Calculated properties

Cd-doped m-ZrO2 (P21/c), 3.12 cat% Cd, with 1.56% compensating O vacancies, fully relaxed, single Zr31CdO63 SQS | DFT-PBEsol (remark: not checked against measurements) | calculated band gap (counting any defect levels): 3.50 eV
the reaction CH2NH2* → CH2NH* + H* on Ru(0001) | RPBE//rev-vdW-DF2 (remark: not checked against measurements) | reaction energy (each species adsorbed separately): -0.17 eV
a single Mo adatom on Cu(111) with a quarter monolayer of S | transition-state theory on r2SCAN+rVV10 (remark: not checked against measurements; the added element's arrangement is assumed) | rate per path of hopping in the easiest direction (25 °C): 5.4e-09 s⁻¹ | rate per path of hopping in the easiest direction (100 °C): 0.00011 s⁻¹ | rate per path of hopping in the easiest direction (250 °C): 8.6 s⁻¹ | rate per path of hopping in the easiest direction (400 °C): 4500 s⁻¹
cubic Ni3Si (trinickel silicide) in Pm-3m, C_{i} diffusion, P_CH4 = P_H2 = 1 bar, hypothetical dilute solution with compound formation suppressed | r2SCAN + harmonic transition-state theory (remark: not checked against measurements) | log10 of the permeability in atoms/(m s) (100 °C): -34.1 | log10 of the permeability in atoms/(m s) (400 °C): -6.3 | log10 of the permeability in atoms/(m s) (800 °C): 6.9
tetragonal ZrCo2Si2 (zirconium cobalt silicide) in I4/mmm | DFT-HSE06 (remark: not checked against measurements; this method has a lower state, which isn't used) | Fermi surface area summed over both spins: 22.2 Å⁻² | mean Fermi velocity: 6.59 ×10⁵ m/s | density of states at the Fermi level: 0.297 states/(eV atom)
clean W(110), O atom (in C6H15O3Si; bonded to C and Si) of reacted Si(OEt)4 (split into C6H15O3Si (on W) and C2H5O (on W)), 0.88 nm⁻² coverage | r2SCAN+rVV10 (remark: other products may be lower) | bond length O-C: 1.43 Å | bond length O-Si: 1.64 Å | height above the adsorbate-free surface's top heavy atom: 3.7 Å
amorphous In-Ga-Zn-O (In:Ga:Zn = 2:1:1), Zn atom (bonded to 4 O at 1.95 to 2.03 Å), sample 1, generated by quenching, no defect introduced | LAK on r2SCAN geometries (remark: such values missed their lab check; a learned potential made the glass) | quadrupole coupling C_Q of ⁶⁷Zn: -20.5 MHz
O-precovered Rh(111) (7.9 O per nm²) with adsorbed H2, A = 1.01 nm² | optB88-vdW//rev-vdW-DF2 (remark: the same calculation in rev-vdW-DF2 missed its lab check on clean surfaces) | adsorption energy (negative if bound): -0.09 eV
Ga dangling bond (backed by three As) with added Cl near the interface of Al2O3 on In0.5Ga0.5As(110), d = 0.8 Å from interface 2 into In0.5Ga0.5As, lower In0.5Ga0.5As(110)/Al2O3 interface | HISS (remark: one site in one model; shallow levels aren't counted; a lower structure may be missing; the passivant also bonds to other atoms; includes a wider rearrangement of the stack) | stable charge across the gap of In0.5Ga0.5As: 0.00 e
gaseous MoO2Cl2(AsH3)⁺, doublet, cation of: (arsine)dichlorodioxomolybdenum | ωB97X-D3(BJ) | Hirshfeld charge on the Mo atom: 0.93 e | least positive Hirshfeld charge on one O atom: -0.31 e | most positive Hirshfeld charge on one O atom: -0.25 e | Hirshfeld charge on each Cl atom: -0.04 e | Hirshfeld charge on the arsine ligand: 0.71 e | Hirshfeld spin population on the Mo atom: 0.03
Ga0.75Sc0.25N (wurtzite), Al content 16.7% of cation sites, zero stress, single Ga28Sc12Al8N48 SQS, homogeneous polarization switching via the nonpolar h-BN-like phase | DFT-r2SCAN (remark: the same calculation in r2SCAN+rVV10 missed its lab check; real films switch at far lower fields) | intrinsic coercive field from the path's steepest slope (forward): 25.6 MV/cm | intrinsic coercive field from the path's steepest slope (backward): 25.3 MV/cm
gaseous trimethylgallium (GaMe3), C atom (bonded to 3 H and Ga; one of 3 alike), isolated molecule | RPBE ΔSCF on r2SCAN+rVV10 geometries (remark: its lab check passed, but lacked some of these elements) | core-level C 1s binding energy (from the vacuum level, calibrated to one measured line): 289.56 eV | core-level C 1s binding-energy shift (relative to C bonded to 4 H in gaseous CH4): -1.28 eV